DFT results

Q: What does PBEsol on HSE06 geometries give for the complex formed by silicon on the gallium site and an interstitial hydrogen atom in zinc-blende gallium(III) arsenide (charge +1, spin 1/2, about C3v symmetry, nucleus: As with 4 Ga at 2.44 to 2.45 Å, 8.5 Å from the atom with the most spin, mean of 3 alike) (remark: this charge is never the stable one)?
A: The CQ(⁷⁵As) is 6.70 MHz and the Voronoi atomic spin population ρ is 0.009 electrons.